Calculated properties

We ran DFT-PBEsol on Cu2ZnBr4 (P-42m) and found that its lattice parameter a is 5.607 Å, its c-axis length is 5.452 Å, its mass per unit volume is 4.961 g/cm^3, its average distance from each atom to its closest neighbor is 2.425 Å and its average distance d_avg from Cu to the 4 nearest atoms is 2.428 Å. When the (110) surface of MgCN2 (I-42d) (9.5 Å film) is calculated with vdW-DF2 (remark: doubtful: the cells may differ in a second way, such as a distortion that only some of them made, so their differences needn't come from the stated change), the calculated bandgap is 3.89 eV. We ran DFT-HSE06 on a neutral interstitial O atom (O_i) in Rb3BiF6 (R3) (pure-element reservoirs, 30-atom supercell) and found that its formation energy E_f is 2.53 eV. When the (10-10) face of C14 TaV2 (8.7 Å thick film) is calculated with MACE-MPA-0 (machine-learned potential), the surface energy γ is 2.48 J/m^2. We ran DFT-PBEsol on the (11-20) face of Zr2Zn2GaAl (P-6m2) (4.3 Å thick film) and found that its work function is 4.38 eV. We ran DFT-HSE06 on Pd at the Si position (PdSi) in Ti3SiO8 (P2/m) (on 1 of 4 sublattice sites) and found that its calculated largest energy gap near the Fermi level is 2.772 eV and its calculated E_gap (HOMO-LUMO) is 2.772 eV. We ran HSE12s on the (110) surface of BaYAgSe3 (Cmcm) (4.0 Å film) (remark: doubtful: it includes the strain energy of another functional's geometry) and found that its surface energy γ is 0.61 J/m^2. We ran DFT (LDA) on N at the O position (NO) (site 6 of 6) in MnI2O6 (P21) (4.17% N doping) (remark: not the ground state) and found that its total spin magnetic moment of the cell is 19 μ_B and its maximum site-projected spin moment is 4.351 μ_B. When the (001) face of InGa2AlS6 (C2/c) (9.3 Å thick film) is calculated with r²SCAN+SOC, the surface energy γ is 0.50 J/m^2. When the (110) face of FrInO2 (I-42d) (11.2 Å thick film) is calculated with DFT-PBEsol, the EA is 3.22 eV. We ran PET-OMat-S (machine-learned potential) on CaMgLa4Se6 (P2/m) and found that its formation energy from the elements is -1.83 eV atom⁻¹. When a neutral Se monovacancy (VSe) in Sc4AuSeS2 (P2/m) (pure-element reservoirs, 32-atom supercell) is calculated with DFT-PBEsol, the formation energy E_f is 3.67 eV. We ran optB88-vdW on Ta at the Y position (TaY) in yttrium orthoaluminate perovskite (on 1 of 8 sublattice sites) (remark: doubtful: it includes the strain energy of another functional's geometry) and found that its substitutional energy is 6.84 eV. We ran DFT-r2SCAN on K5H3F2 (C2/m) and found that its electron effective mass is 0.99 m_e. We ran SOGGA on a neutral C monovacancy (VC) (site 1 of 5) in ZrTi3CrC5 (R3m) (40-atom supercell) (remark: doubtful: the cells may differ in a second way, such as a distortion that only some of them made, so their differences needn't come from the stated change) and found that its N(E) within ~0.4 eV of E_F is 0.358 states/eV per atom. We ran DFT-r2SCAN on Si2C (disilicon carbide) (I-4m2) and found that its calculated bandgap is 0.00 eV. We ran SevenNet-l3i5 (machine-learned potential) on Hf2Zr4Pt3AuNi2Al6 (Cm) and found that its Debye temperature from elastic constants is 193.8 K. When BaCaZnTe3 (Cmcm) is calculated with HISS, the calculated largest energy gap near the Fermi level is 2.434 eV and the calculated E_gap (HOMO-LUMO) is 2.434 eV. We ran DFT-HSE06 on vanadium at the Ta position (site 3 of 3) in Ta3WO6 (R3) (on 1 of 12 sublattice sites) (remark: doubtful: the cells may differ in a second way, such as a distortion that only some of them made, so their differences needn't come from the stated change) and found that its N(E) within ~0.4 eV of E_F is 0.066 states/eV per atom. When Br at the Te position (BrTe) in B3 beryllium telluride (on 1 of 27 sublattice sites) is calculated with DFT-r2SCAN, the lattice parameter a is 5.652 Å, the mean distance between the dopant and its 4 nearest neighbours is 2.561 Å and the change in average atomic volume is -0.352 %. We ran GW (G0W0 from PBEsol) on YSc2InN4 (P2/m) and found that its calculated bandgap is 1.57 eV. When a neutral Rh monovacancy (VRh) in Sr2Rh3Pt (R-3m) (pure-element reservoirs, 24-atom supercell) is calculated with OFR2 (remark: doubtful: it includes the strain energy of another functional's geometry), the formation energy E_f is 1.17 eV. When Ba2FeO2F2 (I4/mmm) is calculated with N12, the N(E) within ~0.4 eV of E_F is 0.363 states/eV per atom, the spin polarization around the Fermi energy is -72.59 % and the maximum site-projected spin moment is 2.996 μ_B. We ran r²SCAN+D3(BJ) on a sheet of MgAl2Se4 (R-3m) (1 layer) and found that its formation energy from the elements is -1.10 eV atom⁻¹.